Computed values

Task: estimate the DFT-r2SCAN result for an In atom (bonded to 5 O; 2.55 Å from the defect) at interstitial H (charge -1; as a hydroxyl; nearest metals Ga at 2.3 Å, In at 2.6 Å, Zn at 3.0 Å, Ga at 3.1 Å and In at 3.1 Å) in InGaZnO4 (amorphous, low density, 4.75 g/cm³) (remark: not checked against measurements; a learned potential made the glass; metals trap two of the electrons, and in HSE06 such forms are almost never as stable as charge +1; without the cell's charged background, about 0.2 eV higher per unit of positive charge; with the core hole its sign may differ).
Answer: initial-state In 1s binding-energy shift (relative to its element's mean in the defect-free film) -0.11 eV and initial-state In 1s binding-energy shift (relative to the same atom without the defect) -0.12 eV